Calculated properties

An ordered monolayer of the amine C6H7N (R-NH2 → RNH2*, R = phenyl) on bare Ir(111) surface (5.24 molecules per square nanometre, with 2 in the computational cell) was studied in rev-vdW-DF2 (remark: not every molecule is bonded to the surface), where its avg. no. of bonds to substrate equals 0.5 per molecule and its N–Ir adsorption bond length (N of the molecule, Ir of the surface) equals 2.21 angstrom.
Within r²SCAN + T-matrix and Boltzmann transport, a S substitutional on Sb in gallium(III) antimonide (q = +1, defect density 1×10²⁰ cm⁻³, RTA at 300 K, without phonon-carrier scattering) (remark: this method missed its lab check on dopants that give free carriers; the defect's scattering is probably a little low) is found to have a phonon frequency f_50 at 50% of the accumulated κph of 1.1 THz and a MFP below which phonons contribute 50% of the lattice thermal conductivity of 560 nm.
Ca on Zn's site in zinc-blende ZnS (F-43m) was studied in DD-RSH-CAM, where its nearest-neighbour distance dNN of Ca (neighbour: S), charge +2 equals 2.59 angstrom, its Δr(Ca) from the lattice site, q = +2 equals 1.51 angstrom, its nearest-neighbour distance dNN of Ca (neighbour: S), charge 0 equals 2.57 angstrom and its Δr(Ca) from the lattice site, q = 0 equals 0.07 angstrom.
the conversion of adsorbed Ru(acac)2(CO)2 into adsorbed Ru(acac)2(CO) plus adsorbed CO on Ru(10-15) covered beforehand with 8.9 H per nm² (1.69 nm² cell, acac: acetylacetonate) was studied in rev-vdW-DF2 (remark: this method missed its lab check on clean surfaces' barriers; any barrier to entering the layer is left out), where its apparent activation barrier, referenced to the gas-phase reactant equals -2.51 eV.
Within harmonic transition-state theory on r²SCAN+rVV10//rev-vdW-DF2, CH2C(O)CHC(O)O* + O* → CHC(O)CHC(O)O* + OH* on Rh(100) (remark: the same calculation in rev-vdW-DF2 missed its lab check on barriers) is found to have a base-10 logarithm of the per-site forward rate constant in s⁻¹ at 200 °C and unit coverages of -1.6, a base-10 logarithm of the per-site forward rate constant in s⁻¹ at 300 °C and unit coverages of 0.9, a base-10 logarithm of the per-site forward rate constant in s⁻¹ at 400 °C and unit coverages of 2.6 and a log10 kb (s⁻¹ per site, unit coverages) at 300 °C of 3.4.
Within HSE06 on r²SCAN geometries, BAs (F-43m) at a substitutional Sn doping level of 5.7×10²⁰ cm⁻³ (B-site dopant fraction x = 1.56%) (periodic charge-neutral doping, pristine r2SCAN lattice constants, SOC not included) (remark: not checked against measurements) is found to have an EF − E_CBM of the pure host at equal electron concentration with a homogeneous compensating background charge of 0.206 eV.
Within DFT-r2SCAN, B on C's site next to Ge on C's site in C (Fd-3m) (charge 0, C3v symmetry, atom: the defect's B, with 3 C and 1 Ge as neighbours) is found to have an on-site IFC along the stiffest principal axis (rest of the lattice fixed) of 42.8 eV/Å², a middle eigenvalue of the on-site force-constant matrix with all other atoms held fixed of 42.2 eV/Å² and an on-site IFC (softest axis, other atoms fixed) of 39.9 eV/Å².
An isolated 1.12 nm thick (10-10) slab of molybdenum monophosphide (P-6m2, #187) (8 atomic planes, different top and bottom terminations (top: P), ordered array of 9.7 O adatoms per nm² on the upper surface) was studied in PBEsol on rescaled r²SCAN geometries (remark: not checked against measurements), where its E_ads per O atom (vs. ½ O2, negative = exothermic, ZPE excluded) equals -2.06 eV.
a near-interfacial C_i defect in the SiO2-on-4H-SiC(11-20) structure (1.3 Å into the amorphous SiO2 from interface 2, bonded to 1 C + 1 H + 1 O + 1 Si at charge +2, bonded to 1 O + 2 Si at charge -2) was studied in DFT-HSE06 (remark: one site in one model; a metastable level; the defect moves or rebonds away from this site; this method missed its lab check; includes rebonding), where its vertical transition level for charge +1 to 0 above the VBM of 4H-SiC equals 1.60 eV, its reorganization energy in the final charge state, q = +1 → 0 equals 1.31 eV and its mass-weighted structural difference between the equilibrium geometries in charge states +1 and 0 equals 2.5 amu^½ Å.
Within LAK with a full core hole on r²SCAN geometries, an O atom (neighbours Zn at 1.91 Å (which has 4 O), Zn at 2.01 Å (5 O), Zn at 2.06 Å (4 O), In at 2.12 Å (6 O)) in amorphous In-Zn oxide (In:Zn = 1:2) (defect-free, quenched sample 7, 1 eV broadening, energy scale calibrated to ZnO's measured peak) (remark: such values missed their lab check; a learned potential made the glass) is found to have an oxygen K-edge absorption peak energy (5th of 5 peaks) of 546.9 eV.
Within RPBE, a Si dangling bond (backed by three Si) near the interface of Al2O3 on Si(001) (0.5 Å into the Si from interface 2, the lower (001) face of Si against Al2O3, total charge 0, reaction: Si-H + H2O → Si-OH + H2) (remark: one path at one site in one model; not checked against measurements) is found to have a transition state (TS) energy with the non-interacting neutral passivated defect and H2O gas molecule as the reference of 1.90 eV and an EFS relative to isolated neutral passivated site + H2O(g) of -0.10 eV.
Within DD-PBE0 on HSE06 geometries, an Al–vacancy defect pair (Al_Zr–Va_O) in ordered Hf0.5Zr0.5O2 (Pc, #7) (polar orthorhombic phase, Hf and Zr in alternate (001) planes, charge 0, spin 1/2, on the O site with 2 Hf and 2 Zr at a mean 2.19 Å, about C1 symmetry, nucleus: Al with 6 O at 1.90 to 2.14 Å, part of the defect, 3.8 Å from the atom with the most spin) (remark: the isotropic part lacks core polarization) is found to have an isotropic ²⁷Al HFCC of 0.01 MHz and a ²⁷Al anisotropic hyperfine constant b (A∥ = a + 2b) of 0.37 MHz.
The etch reaction InF3(s) + Htfac(g) → InF2(tfac)(g) + HF(g) (tfac = trifluoroacetylacetonate) of bulk solid phase of InF3 (R-3c) was studied in rev-vdW-DF2//r²SCAN+rVV10 (remark: only r2SCAN+rVV10 has a lab check's verdict), where its overall reaction energy per atom removed equals 2.26 eV.
Within DD-PBE0 on HSE06 geometries, a N–Si defect pair (N_O–Si_Al) in alpha-aluminium oxide (R-3c, #167) (charge -1, spin 1/2, about C1 symmetry, nucleus: O with 3 Al at 1.78 to 1.90 Å, 2.36 Å from the atom with the most spin) (remark: this charge is never the stable one) is found to have a ¹⁷O isotropic hyperfine coupling constant of -73.3 MHz, a uniaxial hyperfine constant b of the oxygen-17 nucleus (A∥ = a + 2b) of -9.70 MHz, a nuclear quadrupole coupling constant of ¹⁷O of 2.49 MHz and a N↑ − N↓ in the atom's Voronoi cell of 0.071 electrons.
Within G0W0@ωB97X-D3(BJ)//ωB97X-D3(BJ), gaseous SnH2Me2 (name: dihydridodimethyltin) is found to have a binding energy of occupied level 1, counted from the highest, with levels of like energy grouped of 10.4 eV.
the reaction SiH2I2* → SiHI2* + H* on Si-terminated PtSi(011) (axes b < a < c) precovered with 5.1 F per nm² (1.58 nm² cell) was studied in rev-vdW-DF2 (remark: this method missed its lab check on clean surfaces' barriers), where its Ea,rev (from separately adsorbed products) equals 0.51 eV.
Within DD-PBE0 on HSE06 geometries, a Si–vacancy defect pair (Si_Ga–Va_Ga) in gallium monophosphide (charge -1, spin 1/2, about C1 symmetry, nucleus: P with 3 Ga at 2.35 Å, with the most spin) is found to have a N↑ − N↓ in the atom's Voronoi cell of 0.543 electrons.
Within DFT-HSE06, a F–Hf defect pair (F_O–Hf_Y) in cubic yttrium(III) oxide (charge -1, spin 1/2, on the Y site with 6 O at a mean 2.28 Å, about C1 symmetry, nucleus: Y with 6 O at 2.23 to 2.36 Å, 3.76 Å from the atom with the most spin) is found to have a N↑ − N↓ in the atom's Voronoi cell of 0.117 electrons, a spin-up minus spin-down s occupation in the atom's PAW sphere of 0.004 electrons, a local p-channel spin population (PAW-sphere projection) of 0.018 electrons, an atomic d spin population ρd (PAW sphere) of 0.054 electrons and a f-projected spin magnetization within the atom's PAW sphere of 0.004 electrons.
the SiF2-O Si-O bond of the ring SiF2O(SiH2O) (a strained SiO2 cluster model) cleaved by HF with H3O⁺ in water (extra explicit H2O: 3, etchant: 1 mol/L, preassociated, mechanism: associative) was studied in PBE0-D3(BJ)/SMD//B3LYP-D4 (remark: this method missed its lab check; rough, as its top isn't a saddle), where its ΔG‡ at 25 °C (maximum rise in G from the reactants or any prior minimum) equals 40.3 kJ/mol and its common logarithm of the transition-state theory (TST) rate per bond per second with 1 molar pre-associated etchant at 25 °C equals 5.7.
Within HSE06 (relaxed in HSE06), hydrogen interstitial defect in a-In-Ge-O, In/Ge = 5/1 (mean across sites) (remark: a learned potential made the glass; not checked against measurements; only 5 of 18 sites gave a value; in r2SCAN it would probably ionise first at some sites) is found to have a lowest saddle-point energy relative to the metal-bound H state for a single hop to a hydroxyl, q = -1 of 0.64 eV.
Within HSE06 ΔSCF on r²SCAN+rVV10 geometries, a surface Ti atom (bonded to 4 O and F, and to I of the adsorbate; 1.7 Å below the adsorbate-free surface's top heavy atom) beside reacted SiH2I2 (split into FH2ISi (with F from the slab, with no bond to the surface) and I (on Ti)) on fluorinated anatase TiO2(101), with 5.2 terminal F and 5.2 bridging F per nm² (coverage 0.86 per nm²) (remark: its lab check passed, but had no case like this; other products may be lower; less sure, as electrons probably drifted into a level that the hole pulls down; less sure for a transition metal in a compound) is found to have a Ti 2p3/2 CLS relative to the substrate component of -0.56 eV.
Within G0W0@ωB97X-D3(BJ)//ωB97X-D3(BJ), gaseous V(NEtMe)2 (name: bis(ethylmethylamido)vanadium) (remark: not checked against measurements) is found to have a binding energy of occupied level 19, counted from the highest, with levels of like energy grouped of 19.1 eV, a binding energy of occupied level 20, counted from the highest, with levels of like energy grouped of 21.2 eV, a binding energy of occupied level 21, counted from the highest, with levels of like energy grouped of 24.0 eV and a binding energy of occupied level 22, counted from the highest, with levels of like energy grouped of 26.7 eV.
A Pd substitutional on Ga in gallium monoarsenide (charge -1, spin 1, about C3v symmetry, nucleus: As with 3 Ga at 2.42 to 2.45 Å and 1 Pd at 2.44 Å, 2.44 Å from the atom with the most spin, mean of 3 alike) was studied in r²SCAN on HSE06 geometries (remark: the ground state is unsure; sensitive to the k-mesh; the isotropic part lacks core polarization; in a test radical the isotropic part was over 25% off the all-electron value), where its ⁷⁵As isotropic hfcc equals 141 MHz and its ⁷⁵As dipolar hyperfine coupling A_dip (A∥ = A_iso + 2A_dip) equals 32.0 MHz.
Within DFT-r2SCAN, interstitial Sb in amorphous W50Si20N30 (seeded in the largest open-volume sites and relaxed, site-averaged) (remark: not checked against measurements; a learned potential made the glass; an estimate, as the glass settled further at some sites) is found to have a dissolution energy relative to bulk Sb of 1.39 eV.